DFT results

ordered Mg0.5Cd0.25Hg0.25Te [#82]
functional: WC
ΔHf: -0.52 eV atom⁻¹